First-principles data

| Formula | Space group | System | Method | Remark | Result |
|---|---|---|---|---|---|
| solid gallium 2,4-pentanedionate (Ga(C5H7O2)3) | - | molecular crystal, space group P21/c, 4 formula units per primitive cell, hypothetical packing copied from the Al analogue | rev-vdW-DF2 | this method missed its lab check on differences between like compounds; probably too high, as the crystal has no thermal expansion or disorder; a very soft mode may overstate the entropy and pressure | sublimation entropy at 298 K and 1 bar 302 J/(mol K) |
| the reaction cyclo[CCHCH(O)CHCH]* + O* → cyclo[CCCH(O)CHCH]* + OH* on Ru(10-11) | - | - | optB88-vdW//rev-vdW-DF2 | the same calculation in rev-vdW-DF2 missed its lab check; the barrier may be too low, as DFT didn't follow the whole path | activation barrier from the separately adsorbed reactants 1.73 eV |
| HfO2:Sr (Pca2₁, 3.12% cation-site substitution, 1.56% of O sites vacant for charge balance) | - | (111) film at +3% biaxial strain, one quasi-random Hf31SrO63 cell, uniform polarization reversal with oxygen crossing the cation planes, through Pbcm | HSE06 on r2SCAN+rVV10 geometries | not checked against measurements | switching barrier 196.3 meV per formula unit |
| the reaction (EtCp)* → cyclo[C(CHCH3)CHCHCHCH]* + H* on Rh(211) | - | - | r2SCAN+rVV10//rev-vdW-DF2 | not checked against measurements; the slab's lower magnetic state isn't used | reaction energy (each species adsorbed separately) -0.47 eV |
| unsaturated bond on a Si atom bonded to three N atoms, close to the interface of Si3N4 on the polar faces of GaN | - | 5.1 Å into the amorphous Si3N4 from interface 2, the N face, (000-1), of GaN against Si3N4, total charge 0, reaction: Si• + H2 → Si-H + H | r²SCAN | one path at one site in one model; not checked against measurements | energy of the initial state relative to the neutral dangling bond alone and H2 in the gas 0.36 eV; energy of the transition state relative to the neutral dangling bond alone and H2 in the gas 0.77 eV; energy of the final state relative to the neutral dangling bond alone and H2 in the gas 0.65 eV; reaction energy from separated reactants to separated products 0.65 eV |
| non-polar orthorhombic (Pbcn) HfO2 with Zr on 50% of the cation sites, with the dopants filling adjacent cation planes in turn, normal to the polar phase's c axis | - | stress-free, Hf16Zr16O64 cell | DFT-LDA | - | shortest edge of the pseudocubic cell 4.943 Å; middle edge of the pseudocubic cell 5.135 Å; longest edge of the pseudocubic cell 5.591 Å |
| diamond-cubic Ge | Fd-3m | interstitial As, charge -1, no free-carrier scattering | PBEsol (partly with r2SCAN force constants) + T-matrix and Boltzmann transport | the same calculation in r2SCAN missed its lab check on dopants that give free carriers; from a small supercell, whose images affect the defect strongly; the host's gap nearly or wholly closes in this functional | threshold defect concentration (lowering the lattice thermal conductivity at 300 K by 10%) 4.7e+18 cm⁻³; threshold defect concentration (lowering the lattice thermal conductivity at 300 K by 50%) 8.8e+19 cm⁻³ |
| (111) face of bare gold | - | ordered monolayer of the thiol C11H25NS (R-SH → RS* + ½ H2, R = 11-aminoundecyl), 4.58 molecules per nm², 1 per cell | r2SCAN+rVV10 on rev-vdW-DF2 geometries | this kind of calculation missed its lab check; without the metal adatoms that real thiolates bind; such changes were mostly too negative; without the herringbone reconstruction | change in work function on coating -1.89 eV |
| vacuum-separated HfO2 (101) slab containing 8 cation planes and constructed from the non-centrosymmetric orthorhombic structure (space group Pca2_1) | - | polar axis c, in-plane lattice relaxed, with areas as cut, with 1 × (OH⁻ added on the positive face and H⁺ added on the negative face) per 36 Å² cell | r2SCAN+rVV10 | not checked against measurements | change from the bulk in the spacing between cation layers 7 and 8 (counted from the polarization's positive face) -10.0 % |
| an O vacancy with added N near the interface of amorphous Al2O3 on amorphous InGaZnO4 | - | 1.2 Å into the amorphous Al2O3 from interface 1 | HISS | one site in one model; includes a wider rearrangement of the stack; a lower structure may be missing; not checked against measurements | binding energy (positive if bound) relative to a free N atom (charge +2 before and after) 1.85 eV; binding energy (positive if bound) relative to a free N atom (Fermi level at mid-gap of amorphous InGaZnO4) 1.85 eV; binding energy (positive if bound) relative to a free N atom (Fermi level at the CBM of amorphous InGaZnO4) 4.99 eV |
| short-circuited TiC(001)/KNbO3(001)/TiC(001) heterostructure with KNbO3 in the tetragonal P4mm phase | - | 16 cation planes thick, ending in NbO2 below and KO above, rock-salt TiC strained to fit the film, abrupt single-domain model, polarized away from the top interface, at the interface that the polarization points toward | r2SCAN+rVV10 | not checked against measurements; the electrode is strained by up to 8.1% | areal density of contacts from the film's Nb to the electrode's C 6.3 per nm²; shortest length of contacts from the film's Nb to the electrode's C 2.15 Å; mean length of contacts from the film's Nb to the electrode's C 2.15 Å; areal density of contacts from the film's O to the electrode's Ti 12.7 per nm²; shortest length of contacts from the film's O to the electrode's Ti 2.18 Å; mean length of contacts from the film's O to the electrode's Ti 2.20 Å |
| tetragonal P42/nmc Hf0.5Zr0.5O2 with La substituting 6.25% of the cation sites and charge-compensating vacancies on 1.56% of the O sites | - | clamped to the polar phase's (111) plane at +3% biaxial strain, in its own lowest orientation, one quasi-random Hf15Zr15La2O63 cell | r2SCAN+rVV10 | not checked against measurements; the tetragonal cell is distorted, and is tetragonal only on average | shortest edge of the pseudocubic cell 5.174 Å; middle edge of the pseudocubic cell 5.185 Å; longest edge of the pseudocubic cell 5.231 Å |
| gas-phase dissociative ionization e⁻ + PdCp(allyl) → PdCp⁺ + allyl + 2 e⁻ | - | - | B2GP-PLYP-D3(BJ)//ωB97X-D3(BJ) | not checked against measurements | thermochemical threshold energy at 0 K 10.11 eV |
| bare tungsten(110) | - | reaction MoCp2H2 → MoH(C5H5)2* + H* (MoCp2H2 = bis(cyclopentadienyl)dihydridomolybdenum) at a full inhibitor layer of butanethiol (bound by BuSH → C4H9* + S* + ½ H2; 2.7 per nm²), less one molecule per cell,, 1.48 nm² cell, gas at 10 Pa | transition-state theory on r2SCAN+rVV10 | not checked against measurements; assumes that the H is carried off; the inhibitors move aside, over an unknown barrier; with estimated vibrations | log10 of the net rate per site in s⁻¹, ignoring competing reactions (150 °C) 4.2; log10 of the net rate per site in s⁻¹, ignoring competing reactions (250 °C) 4.2; log10 of the net rate per site in s⁻¹, ignoring competing reactions (350 °C) 4.1 |
| reaction (CF3)2CO(g) → CF3C(O)CF2(g) + F(g) | - | parent molecule: hexafluoroacetone | r2SCAN-D4//ωB97X-D3(BJ) | not checked against measurements | bond dissociation energy at 0 K 4.49 eV |
| individual Cu ad-atom on Cu(111) whose topmost layer has one in four atoms replaced by Mo | - | - | GGA-PBEsol | the added element's arrangement is assumed | distance to the nearest Cu atom (at its lowest site) 2.34 Å; height above the clean surface's outermost atom (at its lowest site) 1.56 Å; Bader charge (at its lowest site) 0.00 e; magnitude of its Hirshfeld spin moment (at its lowest site) 0.04 μB |
| the gas-phase dissociative electron attachment e⁻ + SiHMeCl2 → SiMeCl2 + H⁻ | - | - | PBE0-D3(BJ)//ωB97X-D3(BJ) | not checked against measurements | thermochemical threshold energy at 0 K 3.13 eV |
| amorphous InGaZnO4 generated with a cooling rate of 270 K/ps | - | O atom (bonded to 1 In, 1 Ga and 1 Zn; 2.33 Å from the defect) at interstitial H (charge +1; as a hydroxyl; nearest metals Ga at 2.3 Å, Ga at 2.5 Å, In at 3.2 Å, Ga at 3.4 Å and In at 3.5 Å) | r²SCAN | not checked against measurements; a learned potential made the glass; includes a lasting rearrangement of the glass; without the cell's charged background, about 0.2 eV higher per unit of positive charge; with the core hole its sign may differ | initial-state O 1s binding-energy shift (relative to its element's mean in the defect-free film) -0.37 eV; initial-state O 1s binding-energy shift (relative to the same atom without the defect) 0.07 eV |
| wurtzite AlN with Be on 12.5% of the cation sites and Ge on 12.5% of the cation sites | - | stress-free, one quasi-random Al36Be6Ge6N48 cell | r2SCAN+rVV10 | this method missed its lab check | optical permittivity perpendicular to c 4.42; optical permittivity along c 4.63 |
| AlH(CH3)Cl adsorbed on Al/Rh-terminated RhAl(110) | - | - | rev-vdW-DF2 | this method missed its lab check on binding energies | harmonic free energy of adsorption at 10 Pa (200 °C) -1.33 eV; harmonic free energy of adsorption at 10 Pa (300 °C) -1.07 eV; harmonic free energy of adsorption at 10 Pa (400 °C) -0.81 eV |
| decomposition of CHNH2* to NH2* + CH* on the Si-terminated (10-11) facet of hexagonal-phase MoSi2 | - | - | RPBE//rev-vdW-DF2 | - | activation barrier from the adsorbed reactant 0.75 eV |
| formation of OH* and adsorbed atomic carbon from COH* on silicon-terminated IrSi(011) in the b < a < c cell setting | - | - | RPBE//rev-vdW-DF2 | - | activation barrier from the adsorbed reactant 1.07 eV |
| polar orthorhombic (Pca21) HfO2 with Mg on 3.12% of the cation sites and compensating vacancies on 1.56% of the O sites | - | stress-free, one quasi-random Hf31MgO63 cell, uniform polarization reversal through the tetragonal structure | r2SCAN+rVV10 | this method missed its lab check; real films switch at far lower fields | intrinsic coercive field from the path's steepest slope (forward) 17.1 MV/cm; intrinsic coercive field from the path's steepest slope (backward) 14.3 MV/cm |
| ZrO2:Ca (Pca2₁, 3.12% cation-site substitution, 1.56% of O sites vacant for charge balance) | - | (001) film at -3% biaxial strain, one quasi-random Zr31CaO63 cell | DFT-LDA | not checked against measurements | computed band gap (counting any defect levels) 3.50 eV |
| the gas-phase reaction AgCl(N2) → AgCl + N2 | - | - | a collision-limit estimate on ωB97M(2)//PBE0-D3(BJ) | not checked against measurements | log10 of an upper bound on the high-pressure rate constant in s⁻¹ (200 °C) 10.9; log10 of an upper bound on the high-pressure rate constant in s⁻¹ (300 °C) 11.9; log10 of an upper bound on the high-pressure rate constant in s⁻¹ (400 °C) 12.6 |
| fragmentation of adsorbed SiBrCH3 into CH3 and SiBr adspecies on Si-terminated Mo3Si(110) | - | - | harmonic transition-state theory on r2SCAN+rVV10//rev-vdW-DF2 | the same calculation in rev-vdW-DF2 missed its lab check on barriers | log10 of the forward rate constant in s⁻¹ (200 °C) -2.0; log10 of the forward rate constant in s⁻¹ (300 °C) 0.5; log10 of the forward rate constant in s⁻¹ (400 °C) 2.2; log10 of the backward rate constant in s⁻¹ (300 °C, per site at unit coverages) 2.2 |
| Al(CH2CHCH2)(CH3)2 on the mixed aluminum/cobalt-terminated CoAl (110) surface | - | - | r2SCAN+rVV10//rev-vdW-DF2 | the same calculation in rev-vdW-DF2 missed its lab check on binding energies; a bond is so stretched that an adsorbate may be little more than its pieces; some starts fell apart, so it may be short-lived; the slab's lower magnetic state isn't used | harmonic free energy of adsorption at 10 Pa (200 °C) -1.56 eV; harmonic free energy of adsorption at 10 Pa (300 °C) -1.27 eV; harmonic free energy of adsorption at 10 Pa (400 °C) -0.99 eV |
| amorphous In-Ga-Zn-O (In:Ga:Zn = 2:2:1) | - | Ga atom (bonded to 4 O; 2.70 Å from the defect) at interstitial H (charge +1; as a hydroxyl; nearest metals In at 2.4 Å, In at 2.6 Å, Ga at 2.7 Å, In at 3.1 Å and In at 3.3 Å) | r²SCAN | such values missed their lab check; a learned potential made the glass; includes a lasting rearrangement of the glass | quadrupole coupling C_Q of ⁷¹Ga 13.3 MHz; field-gradient asymmetry η 0.31 |
| reaction between H3PO4 and Ge(OH)3(OSiH3) in aqueous solution giving P(O)(OH)2(OGe(OH)3) and SiH3(OH) | - | undissociated molecules at 1 mol/L in pure water, no explicit solvent | DLPNO-CCSD(T)/CBS//B3LYP-D4 plus ωB97M-V/SMD solvation | checked against only a few measurements | Gibbs energy of reaction at 25 °C 7.7 kJ/mol |
| OH- and NH-terminated β-Si3N4(0001) (6.0 OH/nm², 6.0 NH/nm²) | - | reaction O-H* + RuCpEt(CO)2 → O-Ru(C5H5)(CO)2* + C2H6 (RuCpEt(CO)2 = dicarbonyl(cyclopentadienyl)(ethyl)ruthenium), 1.50 nm² cell, gas at 10 Pa | transition-state theory on ωB97M-V//r2SCAN+rVV10 | r2SCAN+rVV10 missed its lab check on sticking probabilities; the slab has a lower form | Arrhenius activation energy of the reaction from the adsorbed state (250 °C) 1.26 eV; log10 of the rate constant of the reaction from the adsorbed state in s⁻¹ (250 °C) 0.3; log10 of the reverse rate constant in s⁻¹ (250 °C) -5.2; log10 of the reaction probability per collision (250 °C) -11.1 |
| OH-terminated α-cristobalite SiO2(101), 4.9 single SiOH/nm² | - | reaction O-SiH(NMe2)2* → O-SiH2(NMe2)* + MeN=CH2 (β-hydride elimination; following O-H* + SiH(NMe2)3 → O-SiH(NMe2)2* + HNMe2; the grafted Si is bonded to one O of the surface), 1.63 nm² cell | transition-state theory on RPBE//r2SCAN+rVV10 | not checked against measurements; a lower path may exist | log10 of the rate constant of crossing the barrier in s⁻¹ (100 °C) -25.2; log10 of the rate constant of crossing the barrier in s⁻¹ (200 °C) -17.3; log10 of the rate constant of crossing the barrier in s⁻¹ (300 °C) -12.1; log10 of the rate constant of crossing the barrier in s⁻¹ (400 °C) -8.5 |
| second saddle point on the path by which water, aided by NH3, cleaves the Si–N bond of the silicon nitride model compound Si(NHSiH3)2F-NHSiH3 in aqueous solution | - | 3 further explicit waters, etchant at 1 mol/L, associative path; at this point: H transfer | ωB97M-V/SMD//B3LYP-D4 | - | Si-N Wiberg bond order (bond to the leaving group) 0.57; intrinsic atomic orbital charge on the central Si 1.77 e; intrinsic atomic orbital charge on the leaving N -1.03 e |